Computed values

Crystal & Space group & Functional & Remark & ΔE (vs. R3m phase) [meV per atom] \\
\hline
wurtzite GeC & P63mc & MS2 & doubtful: it includes the strain energy of another functional's geometry & 2.57 \\
SnC & Fm-3m & TM & doubtful: it includes the strain energy of another functional's geometry & 364.9 \\